Computed values

At the DFT (PBE) level, RuOsAs4 (No. 10) ([001] axis strained by +1.5%, remaining dimensions unchanged) shows a mean distance to the nearest neighbour of 2.492 Å, a shortest distance from As to its first shell of neighbours of 2.492 Å and a longest distance from As to its first shell of neighbours of 2.540 Å.
At the PBE+D3(BJ) level, InNaBr4 (No. 156) (-1% [11-20] uniaxial strain) shows a lowest optical phonon at the zone centre (negative if imaginary) of 31.16 cm⁻¹.
At the r2SCAN+rVV10+SOC level, Pb2Cs2Cl3Br3 (No. 47) (remark: doubtful: it includes the strain energy of another functional's geometry) shows a formation energy of -1.7 eV per atom.
At the DFT (PBEsol) level, NiCoFe2 (No. 10) shows a shortest distance from Ni to its first shell of neighbours of 2.410 Å and a longest distance from Ni to its first shell of neighbours of 2.433 Å.